First-principles data

- BaAgVF7 (space group C2): r²SCAN magnetic moment per atom 0.10 μ_B/atom
- Ba2RuNbO6 (space group P4/mmm), at 7.5 GPa: r2SCAN+rVV10 magnetic moment per atom 0.12 μ_B/atom